[HSE06 on r2SCAN geometries] Si (Fd-3m, cubic), B_i at the 30° Shockley partial, Burgers vector 1/6⟨112⟩, line along ⟨110⟩, glide plane (111), core structure: glide set, with its core atoms paired along the line, one defect per 15.4 Å of line (remark: not checked against measurements): most stable charge state (at the core, Fermi level at mid-gap) = 0.00 e, most stable charge state (in the bulk, Fermi level at mid-gap) = 1 e, transition level above the bulk valence band (+1/0, at the core) = 0.42 eV, transition level above the bulk valence band (0/-1, at the core) = 0.60 eV, transition level above the bulk valence band (+1/-1, in the bulk) = 0.89 eV